{"formula": "AgBC4PN3", "sg": "R3m", "case": "uniaxial strain ∥ [11-20]: +2.4%", "xc": "GGA-PBEsol", "remark": "doubtful", "mh* (harmonic average over directions) [m₀]": 2.157}
{"formula": "AgAuCdSiS4", "sg": "I-4", "xc": "BLYP", "mh* (harmonic average over directions) [m₀]": 0.899}
{"formula": "Mg2Sc3AlO8", "sg": "R-3m", "xc": "r²SCAN", "remark": "doubtful", "mh* (harmonic average over directions) [m₀]": 1.189}
{"formula": "Mg4Sn3GeN8", "sg": "P1", "xc": "TPSS", "mh* (harmonic average over directions) [m₀]": 0.452}
{"formula": "Cd3STe2", "sg": "Imm2", "case": "under biaxial strain of -3% in the (001) plane", "xc": "SOGGA", "remark": "doubtful", "mh* (harmonic average over directions) [m₀]": 0.140}
{"formula": "SrMg2Te3", "sg": "P-3m1", "xc": "r²SCAN", "mh* (harmonic average over directions) [m₀]": 0.339}
{"formula": "SrCaFeH6", "sg": "F-43m", "xc": "GGA-PBEsol", "remark": "doubtful: two programs disagree under PBEsol", "mh* (harmonic average over directions) [m₀]": 9.080}
{"formula": "In2Si2O7", "sg": "Fd-3m", "case": "under biaxial strain of +1% in the (001) plane", "xc": "GAM", "remark": "doubtful", "mh* (harmonic average over directions) [m₀]": 1.757}